DFT results

When polar orthorhombic Hf0.5Zr0.5O2 (space group 29) with a cation-site Ti fraction of 12.5% ((001) film at -2% biaxial strain, one quasi-random Hf14Zr14Ti4O64 cell, uniform polarization reversal through the tetragonal structure) is calculated with GGA-PBEsol (remark: not checked against measurements), the switching barrier is 69.3 meV per formula unit, the energy of the reversed state relative to the start, with the dopants left in place is 2.3 meV per formula unit and the spontaneous polarization (half the charge switched along c) is 63.2 μC/cm².
We ran PBEsol ΔSCF on r²SCAN+rVV10 geometries on an O atom (in C9H21O3Ti; bonded to C and Ti, and to Ti of the surface; one of 3 alike) of the adsorbed product of the step Ti(OiPr)4 → Ti(OiPr)3* + OiPr* on bare TiN(100) (coverage 0.86 per nm²) (remark: its lab check passed, but had no case like this; not fully relaxed in its magnetic state; the product may have lower forms; the hole is probably overscreened in this small cell) and found that its core-level O 1s binding energy (from the Fermi level, calibrated to one measured line) is 532.35 eV.
When the reaction Ir(C2H4)2(acac)* → Ir(C2H4)(acac)* + C2H4* on Ir(111) precovered with 5.6 NH per nm² (1.61 nm² cell, acac: acetylacetonate) is calculated with optB88-vdW//rev-vdW-DF2 (remark: the same calculation in rev-vdW-DF2 missed its lab check on clean surfaces' barriers; the layer has a lower arrangement that the search missed; the layer rearranges into a higher form than its reference, and a lower one may exist; the search may have missed a lower arrangement of the layer), the activation barrier from the adsorbed reactant is 0.98 eV.
When rutile GeO2 (P42/mnm) with W on 4.17% of the Ge sites (1.5×10²¹ cm⁻³) (periodic array of neutral dopants, at the undoped r2SCAN lattice, site symmetry mmm, no spin-orbit coupling) is calculated with HSE06 on r²SCAN geometries (remark: not checked against measurements; another form is close in energy, and other methods may prefer it), the calculated mean energy of the second-lowest majority-spin W d level in the gap (above the valence band edge) is 3.02 eV, the calculated bottom of the second-lowest majority-spin W d level in the gap (above the valence band edge) is 2.99 eV, the calculated top of the second-lowest majority-spin W d level in the gap (above the valence band edge) is 3.06 eV, the filling of the second-lowest majority-spin W d level in the gap is 100 % and the share on W of the second-lowest majority-spin W d level in the gap is 70 %.